Cu3O4 (Pm-3n) / r²SCAN+rVV10 / electric field gradient Vzz at the Cu site -4.30 10²¹ V/m² / copper quadrupole asymmetry parameter 0.00 / nuclear quadrupole resonance (NQR) frequency of copper-63 11.44 MHz / magnitude of the electric quadrupole coupling constant of the ⁶³Cu nucleus 22.87 MHz
Ba2Hg (I4/mmm) / r²SCAN+rVV10 / solar absorptance αs (flat surface) 42 % / LSPR quality factor −ε′/ε″ (λ = 555 nm) 0.58 / reflectivity at 555 nm 54 % / T_vis (daylight, 10 nm thick film) 46 % / variation of reflectance R with polarisation at 555 nm 13 points / second-largest principal plasma energy ħω_p as a fraction of the largest 1